Simulation summary

At the LDA on r2SCAN+rVV10 geometries level, a short-circuited Ru(0001)/Hf$_{0.5}$Zr$_{0.5}$O$_2$(111)/Ru(0001) capacitor with a polar Pca2_1 film (6 cation planes thick, ordered alloy, hcp Ru strained to fit the film, abrupt single-domain model, polarization counted from cubic fluorite, with 1/2 H added for each outermost cation at its top interface) (remark: not checked against measurements) shows an interface-averaged electron Schottky barrier in the up-polarized state minus that in the down-polarized state of -0.06 eV and a ΔE (P$_{up}$ state minus P$_{down}$ state) of -0.21 J m-2.
According to RPBE on r2SCAN+rVV10 geometries, a shorted capacitor of polar (Pca21) Hf0.5Zr0.5O2 (001) between Mo(110) electrodes (8 cation planes thick, ordered alloy, bcc Mo strained to fit the film, abrupt single-domain model, polarization counted from cubic fluorite, with 1/2 O added and 1/2 H added for each outermost cation at its top interface) (remark: not checked against measurements) has an interface-averaged electron Schottky barrier in the up-polarized state minus that in the down-polarized state of -0.06 eV and a ΔE (P$_{up}$ state minus P$_{down}$ state) of 0.06 J m-2.